Calculated properties

* Rb2CN2 (space group C2/m): HSE06 hybrid DFT calculated least direct gap 4.17 eV, calculated band gap with spin-orbit coupling 4.17 eV
* BrCl<sub>5</sub>Tl<sub>5</sub> (space group C2/m, no. 12): r2SCAN+rVV10 formation energy -1.0 eV/atom
* CaPd6As4 (space group P-6m2): r2SCAN meta-GGA width of hyperbolic range 0.00 eV, mean interband ε2 from 800 to 2500 nm 44
* In<sub>3</sub>Ir<sub>2</sub>Mg<sub>3</sub>Pt (space group P-62m, no. 189): r2SCAN meta-GGA absorption of a small sphere in water (400 to 700 nm) 21 μm²/μm³, absorption of a small sphere in water (700 to 1350 nm) 5.5 μm²/μm³
* EuMoO<sub>8</sub>P<sub>2</sub> (space group P-1, no. 2), 151Eu Mössbauer spectroscopy: r2SCAN meta-GGA isomer shift against EuF3 (Eu) -7.0 mm/s
* Cl<sub>6</sub>InNaSr (space group P-31c, no. 163): HSE06 hybrid DFT calculated band gap 5.0 eV
* MnS<sub>4</sub>Sc<sub>2</sub> (space group C2/m, no. 12): r2SCAN meta-GGA net magnetic moment 0.0 μB/atom
* CaNbRu (space group P4/nmm): r2SCAN meta-GGA permittivity at 633 nm (ε1) 4.7, permittivity at 633 nm (ε2) 19
* Sr2Y2Si2O (space group I4/mmm): r2SCAN meta-GGA (remark: metallic, and in good metals electrons carry most of the heat) bulk over shear modulus 1.37, longitudinal sound speed 5.49 km/s, transverse sound speed 3.34 km/s, mean sound speed 3.69 km/s, Debye temperature 374 K, minimum lattice thermal conductivity 0.78 W/(m K)
* Cl<sub>8</sub>In<sub>3</sub>K<sub>2</sub> (space group C2/m, no. 12): r2SCAN+rVV10 unscreened plasma energy of free electrons 1.26 eV, least unscreened plasma energy over polarisations 0.07 eV, lowest plasmon 1.06 eV, interband onset 2.39 eV, width of clear window above plasmon 1.33 eV, sunlight absorbed by an opaque piece 86 %
* Cu<sub>3</sub>K<sub>3</sub>P<sub>2</sub> (space group R-3m, no. 166): r2SCAN meta-GGA hole mass (in the ab plane) 1.0 m_e, hole mass (along c) 3.9 m_e
* CuNi<sub>4</sub>S<sub>8</sub> (space group F-43m, no. 216): r2SCAN meta-GGA formation energy -0.4 eV/atom